HSE06 predicts that cobalt on the iron site (Co_Fe) in calcite-type iron borate (1 out of 8) (remark: doubtful: the run may have ended in a false, metastable or unconverged electronic or spin state) has a computed widest gap near the Fermi level of 3.093 eV, a computed gap between filled and empty levels of 3.093 eV and a net spin moment of the cell of 5 μB.

HISS+SOC gives Cd2SnO4 (cadmium stannate) (C2/m) a mean electron effective mass of 0.25 m_e. Measurements on Cd2SnO4 (phase not stated) find an electron mass of 0.39 m_e (film, 7e+20 carriers per cm³, 298 K, degenerate n-type, sputtered, from imaginary permittivity, optical Drude analysis).

vdW-DF-cx gives the (100) surface of Y5PtS4 (I4/mmm) (7.8 Å film) a density of states within about 0.2 eV of the Fermi level of 0.645 states/eV per atom.

MACE-MPA-0 (machine-learned potential) gives Cs2GeCl5Br (I4mm) a formation energy of -1.50 eV/atom.

r2SCAN gives Cd substituting for Sn (site 2 of 5) in Y2Rh3Sn5 (Cmc21) (5% Cd) a lattice constant a of 4.434 Å, a lattice constant b of 26.30 Å, a lattice constant c of 7.196 Å, a mean distance from the doped site to its 4 nearest neighbours of 2.816 Å and a change in volume per atom of -0.209 %.

r²SCAN+SOC gives ScHf3Al8 (Cm) a density of states within about 0.4 eV of the Fermi level of 0.330 states/eV per atom.

GFN1-xTB (tight binding) gives Al4NPAs2 (Pmm2) a bulk modulus of 71 GPa.

optB86b-vdW predicts that bismuth on the lead site (Bi_Pb) (site 2 of 2) in Pb3SnSe4 (Cmmm) (16.7% Bi doping) (remark: doubtful) has a net spin moment of the cell of 0.000 μB and a largest spin moment on one atom of 0.000 μB.

r2SCAN predicts that VWMo2Si8 (Cmm2) has a volume of 13.2 Å³/atom.

rVV10 predicts that a sheet of CaFAt (P4/nmm) (1 layer) has an ionization energy of 5.82 eV.

AM05 gives the (10-10) La3Pt2CuIn3 surface (P-62m) (20.0 Å thin film) a work function of 2.24 eV.

r2SCAN predicts that gallium on the mercury site (Ga_Hg) in HgSe (mercury selenide) (P4_2/mnm) (1 out of 16) has a lattice constant a of 7.515 Å, a lattice constant c of 4.387 Å, a mean distance from the doped site to its 4 nearest neighbours of 2.461 Å and a change in volume per atom of -0.640 %.

LDA predicts that platinum on the germanium site (Pt_Ge) in GeBi2Te4 (R-3m) (1 out of 4) (remark: doubtful) has a net spin moment of the cell of 0.250 μB and a largest spin moment on one atom of 0.062 μB.

PBEsol predicts that Zr4MoGa3 (I4/mcm) has a volume of 18.2 Å³/atom.

HSE06 gives the (110) surface of Pt3Cu2 (P4/m) (8.6 Å film) a computed band gap of 0.00 eV.

WC gives the (110) Pb3SSeTe surface (P2_1/m) (7.7 Å thin film) an electron affinity of 3.36 eV.

r²SCAN+SOC gives a neutral Tl interstitial in AgTlS (Pnma) (24-atom cell, from the pure elements) (remark: doubtful: it includes the strain energy of another functional's geometry) a formation energy of 1.28 eV.

HSE06 gives the (10-10) BaCu4As2 surface (R-3m) (6.0 Å thin film) a work function of 3.45 eV.

r2SCAN predicts that Pt substituting for Ni (site 3 of 4) in NiFe (R3m) (6.25% Pt) has a lattice constant a of 2.528 Å, a lattice constant c of 49.52 Å, a mean distance from the doped site to its 12 nearest neighbours of 2.548 Å and a change in volume per atom of 1.640 %.

PBEsol gives RbNiInCl6 (P312) a largest spin moment on one atom of 1.459 μB.

PBEsol predicts that the (100) Cs3AuGe4 surface (Pmmn) (14.2 Å thin film) has a surface energy of 0.27 J/m2.

rVV10 gives ruthenium on the hafnium site (Ru_Hf) in 1T-hafnium ditelluride (1 out of 9) a substitution energy of 2.46 eV.

PBEsol predicts that a neutral missing germanium atom (V_Ge) (next to 6 Pd, 2 Ti and 1 W) in Ti2WPd3Ge3 (Amm2) (36-atom supercell, referenced to the pure elements) has a formation energy of 1.60 eV.

PET-MAD-S 1.6 (machine-learned potential) gives a neutral B interstitial in Zr6C5 (C2/m) (33-atom cell, C-rich) a formation energy of -0.02 eV.

r2SCAN predicts that a (010) thin film of ordered Mg0.5Cd0.5S (≈13 Å thick, Mg → Sn substitution at the outermost Mg sites) has an ionization energy of 3.99 eV.

PBEsol gives La substituting for Ba in Ba2WInO6 (Fm-3m) (1 in 8) a substitution energy of 0.61 eV.

LC-ωPBE gives arsenic on the antimony site (As_Sb) in LaAuSb (P6_3/mmc) (1 out of 12) (remark: doubtful) a computed widest gap near the Fermi level of 2.667 eV and a computed gap between filled and empty levels of 2.667 eV.

MS-PBEl predicts that the (110) surface of Mg3Ir2Ag (P4/mmm) (11.2 Å film) (remark: doubtful: it includes the strain energy of another functional's geometry) has a surface energy of 1.55 J/m2.

r2SCAN predicts that phosphorus on the nitrogen site (P_N) (4-fold site) in Nb4N5 (I4/m) (20% P doping) has a density of states within about 0.4 eV of the Fermi level of 0.431 states/eV per atom.

r2SCAN gives the (001) surface of MgRhIn2 (Cmcm) (16.8 Å film) a work function of 3.97 eV.

HSEsol gives a neutral missing sulfur atom (V_S) (site 2 of 5) in a sheet of ordered Sn0.8Ge0.2SSe (supercell of 30 atoms) a computed widest gap near the Fermi level of 1.509 eV and a computed gap between filled and empty levels of 1.509 eV.

r²SCAN+D4 predicts that Te substituting for Cl (site 2 of 2) in InClBr2 (P1) (1 in 8) has a net spin moment of the cell of 1 μB and a largest spin moment on one atom of 0.602 μB.